First-principles data

compound & symmetry & functional & remark & energy of mixing from Sn2SeS3 and Hf2SeS3 in the P-3m1 structure [meV/atom] \\
\hline
Hf₃SnSe₂S₆ & No. 12 & PBEsol & doubtful: it includes the strain energy of another functional's geometry & 43.20 \\